{"compound": "Al(EtCp)I2 adsorbed on Al-terminated Ni2Al3(10-11)", "method": "rev-vdW-DF2", "remark": "this method missed its lab check on binding energies; an adsorbate's ring lies on the surface, and has nearly left its metal; some starts fell apart, so it may be short-lived", "harmonic free energy of adsorption at 10 Pa (200 °C) [eV]": -1.54, "harmonic free energy of adsorption at 10 Pa (300 °C) [eV]": -1.24, "harmonic free energy of adsorption at 10 Pa (400 °C) [eV]": -0.95}